cubic Al3Ge (Pm-3m) / DFT-r2SCAN / line resistivity at 8 nm linewidth and 300 K (square cross-section, r2SCAN with any spin-orbit coupling correction): 13.4 micro-ohm cm / r2SCAN Drude scattering time τ of electrons at 300 K, including any SOC correction: 4.9 fs / ρph(77 K) from Ziman's resistivity formula: 1.13 micro-ohm cm / unscreened free-carrier plasma energy (r2SCAN meta-GGA, any SOC correction included): 12.53 eV / r2SCAN phonon-limited temperature coefficient of resistivity α at 300 K with any correction for spin-orbit coupling: 0.357 % per K / resistivity along the most resistive direction divided by that along the least resistive (r²SCAN, any spin-orbit correction included): 1.00
orthorhombic V2Si (Pnma) / DFT-r2SCAN / redness minus yellowness (a* − b*): -2.4